w-AlN(0001) capacitor (Ir(110) electrodes, shorted, V = 0), 8-cation-layer monodomain film, abrupt interfaces, face-centered cubic iridium strained to match, polarization pointing from the first layer to the last; r2SCAN+rVV10 (remark: not checked against measurements); density of states at the Fermi level in cation plane 7 0.0085 per eV per cation; density of states at the Fermi level in cation plane 8 0.015 per eV per cation
gas-phase DEA reaction CF3OCHF2 + e⁻ → CF3OCF2⁻ + H, parent molecule: difluoromethyl trifluoromethyl ether; CCSD(T)//ωB97X-D3(BJ) (remark: not checked against measurements); thermochemical threshold energy at 0 K 2.21 eV
ZrO2 (Pca2_1), Ru replacing Zr; DFT-HSE06; distance from the Ru atom to its nearest neighbour, O (charge 0) 1.91 Å; displacement of the Ru atom from the lattice site (charge 0) 0.29 Å; distance from the Ru atom to its nearest neighbour, O (charge -1) 2.00 Å; displacement of the Ru atom from the lattice site (charge -1) 0.29 Å; distance from the Ru atom to its nearest neighbour, O (charge -2) 2.08 Å; displacement of the Ru atom from the lattice site (charge -2) 0.45 Å
Ge(100)-(2×1), with one H on each dimer atom, etch step (*Ge)GeF3 + HF(g) → *GeH + GeF4(g) (HF breaking the last Ge-Ge back bond; once the site has reacted with 2 HF), 1.28 nm² cell; transition-state theory on RPBE//r2SCAN+rVV10 (remark: r2SCAN+rVV10 missed its lab check on barriers; a lower path may exist); log10 of the rate of crossing the barrier in s⁻¹ (from the gas at 1 Torr, per free site, 25 °C) -31.0; log10 of the rate of crossing the barrier in s⁻¹ (from the gas at 1 Torr, per free site, 250 °C) -16.5; log10 of the rate of crossing the barrier in s⁻¹ (from the gas at 1 Torr, per free site, 600 °C) -8.7
W(PF3)⁻ formation through loss of neutral PF3 in DEA to gaseous W(PF3)2; B2GP-PLYP-D3(BJ)//ωB97X-D3(BJ) (remark: not checked against measurements; a ground state's spin is unsure; spin-contaminated); thermochemical threshold energy at 0 K 0.32 eV
gas-phase abstraction Ir(EtCp)(chd) + CH3 → Ir(cyclo[C(CHCH3)CHCHCHCH])(chd) + CH4, chd: 1,3-cyclohexadiene; ωB97M-V//ωB97X-D3(BJ) (remark: this method missed its lab check on transition metals' reaction enthalpies); reaction enthalpy at 298 K -59.9 kJ/mol; Gibbs energy of reaction at 100 °C and 1 bar -61.3 kJ/mol; Gibbs energy of reaction at 200 °C and 1 bar -61.3 kJ/mol; Gibbs energy of reaction at 300 °C and 1 bar -61.2 kJ/mol; Gibbs energy of reaction at 400 °C and 1 bar -61.0 kJ/mol
gas-phase SOF2 fragmenting into SOF and atomic fluorine; CCSD(T)//ωB97X-D3(BJ) (remark: not checked against measurements); bond dissociation energy at 0 K 3.99 eV
amorphous InGaZnO4 (cooled at 3 K/ps), Zn atom (bonded to 4 O; 2.82 Å from the defect) at an O vacancy (charge +2; the missing O was bonded to 2 Ga and 1 Zn; nearest metals Ga at 1.9 Å, Ga at 2.0 Å, Zn at 2.7 Å, Zn at 2.8 Å and Zn at 3.2 Å); DFT-r2SCAN (remark: not checked against measurements; a learned potential made the glass; without the cell's charged background, about 0.2 eV higher per unit of positive charge; with the core hole its sign may differ); initial-state Zn 1s binding-energy shift (relative to its element's mean in the defect-free film) 0.50 eV; initial-state Zn 1s binding-energy shift (relative to the same atom without the defect) 0.12 eV
bare Mo(110), C atom (in CO; bonded to O, and to 3 Mo of the surface) of the adsorbed product of the step CoCp(CO)2 → Co(C5H5)(CO)* + CO*, coverage 0.89 per nm²; RPBE ΔSCF on r2SCAN+rVV10 geometries (remark: its lab check passed, but had no case like this; the product may have lower forms); core-level C 1s binding energy (from the Fermi level, calibrated to one measured line) 284.52 eV
La adatom on the Si-terminated (101) surface of ThSi2-type LaSi2, unreconstructed surface; DFT-r2SCAN (remark: not checked against measurements; its lowest form is Si vacancy plus Si adatom plus La adatom; a lower form of the defect may exist; another, rearranged cut of this plane is lower; this ideal face wouldn't be stable in equilibrium); effective formation energy (against the bulk, stoichiometric crystal at 300 °C) -0.20 eV
(2×1)-reconstructed Si(100) with one H on every dimer atom after H→Br exchange of 1.7 per nm², reaction H(surface) + HBr(g) → Br(surface) + H2(g), surface unit cell of 1.18 nm²; HSE06//r2SCAN+rVV10 (remark: r2SCAN+rVV10 missed its lab check on metals); mean reaction energy (from zero up to this coverage) -0.72 eV; mean reaction energy (from 0.8 per nm² up to this coverage) -0.71 eV
isolated neutral Tl–Bi atom pair, lowest-lying state found, measured from the free-atom dissociation limit; scalar-relativistic ωB97M-V (remark: not checked against measurements); interaction energy (1 Å apart) 443.4 eV; interaction energy (1.1 Å apart) 283.4 eV
gas-phase reaction WOI2 → WI2 + O; optB88-vdW//PBE0-D3(BJ) (remark: not checked against measurements); reaction enthalpy at 298 K 783.6 kJ/mol
titanium cluster (n = 2) on a bare MgO(100) substrate, most favorable adsorption geometry found, cluster unreacted with the surface; HSE06+D3(BJ)//r2SCAN+rVV10 (remark: the same calculation in r2SCAN+rVV10 missed its lab check); binding energy per atom against isolated adatoms (positive if bound) 0.30 eV; energy to detach one atom as an isolated adatom 0.61 eV; binding energy per atom against free atoms (positive if bound) 2.08 eV
amorphous In-Ga-Zn oxide (In:Ga:Zn = 2:1:2), H atom (neighbours In at 1.88 Å (which has 5 O), In at 1.89 Å (4 O); nearest O at 2.45 and 2.60 Å) at an O vacancy holding one H (charge -1; as H on metal; the missing O was bonded to 3 In and 1 Ga; nearest metals Ga at 1.6 Å, In at 2.2 Å, In at 2.4 Å, In at 2.5 Å and Ga at 3.4 Å); HSE06 on r2SCAN geometries (remark: such values missed their lab check, which had only other elements; a learned potential made the glass; the structure isn't a minimum in HSE06; it may ionize in a larger cell; metals trap two of the electrons, and in HSE06 such forms are almost never as stable as charge +1); quadrupole coupling C_Q of ²H 0.076 MHz; field-gradient asymmetry η 0.12
Fe (Im-3m), brittle cleavage along a (110) sheet of Sb solutes occupying Fe lattice sites, 4.55 Sb atoms/nm² (1 per 4 primitive surface cells), charge-neutral supercell, cleaved between atomic layers 1.97 Å apart; r2SCAN on rescaled PBEsol geometries (remark: not checked against measurements); relaxed work of separation (both faces together) 3.50 J/m²